Computed values

Compound; Space group; Case; Theory; Remark; Result
hexagonal La2O3; P-3m1; F on O's site next to Ge on La's site; r2SCAN; the host may rearrange around F_O–Ge_La(-2); "metastable (2-/-) CTL above the VBM 3.33 eV; metastable (3-/2-) CTL above the VBM 3.84 eV"
cubic Y2O3; Ia-3, no. 206; Ge on the Y site complexed with a vacant Y site; HSE06; Ge_Y–v_Y(-4) may not be converged; "metastable (4-/3-) CTL above the VBM 4.25 eV; metastable (4-/3-) CTL below the CBM 1.41 eV"
α-quartz SiO2; P3_221, no. 154; S on the O site complexed with interstitial F; HSE06; -; "metastable (+/2+) CTL above the VBM 0.10 eV; metastable (+/2+) CTL below the CBM 7.68 eV"
beta-Ga2O3; C2/m; N on O's site next to interstitial Ga; HSE06; N_O–Ga_i(+4) may not be converged; "metastable (3+/4+) CTL above the VBM 0.93 eV; metastable (3+/4+) CTL below the CBM 3.25 eV"
wurtzite GaN; -; Ca on the Ga site complexed with a vacant Ga site; HSE06; Ca_Ga–v_Ga can rearrange into a lower defect; "metastable (3-/2-) CTL above the VBM 2.06 eV; metastable (3-/2-) CTL below the CBM 1.14 eV"
4H-SiC; -; B on the C site complexed with a vacant Si site; r2SCAN; "B_C–v_Si(0) can rearrange into a lower defect; B_C–v_Si can rearrange into a lower defect"; metastable (0/+) CTL above the VBM -0.13 eV
baddeleyite (ZrO2); -; Cl on the O site; r2SCAN; the host may rearrange around Cl_O(+3); metastable (2+/3+) CTL above the VBM -0.15 eV
monoclinic InGaZnO4; P2/m, no. 10; vacant O site complexed with interstitial H, compositionally ordered alloy; r2SCAN; v_O–H_i(+3) may not be converged; metastable (2+/3+) CTL above the VBM 1.51 eV
sapphire (Al2O3); -; C on the Al site complexed with Ge on the Al site; HSE06; "C_Al–Ge_Al(-6) has rearranged away from the named sites; some electrons of C_Al–Ge_Al(-6) may be the host's own; C_Al–Ge_Al(-6) may not be converged"; "metastable (6-/5-) CTL above the VBM 7.24 eV; metastable (6-/5-) CTL below the CBM 0.87 eV"
wurtzite AlN; P63mc; Be on Al's site next to Be on Al's site; PBE0; the host may rearrange around Be_Al–Be_Al(+1); metastable (0/+) CTL above the VBM 1.27 eV
zircon-type HfSiO4; -; vacant Si site complexed with interstitial H; HSE06; the host may rearrange around v_Si–H_i(0); "metastable (-/0) CTL above the VBM 2.91 eV; metastable (-/0) CTL below the CBM 4.33 eV"
ferroelectric orthorhombic HfO2; -; Sc on the Hf site complexed with Y on the Hf site; r2SCAN; -; metastable (2-/-) CTL above the VBM 0.32 eV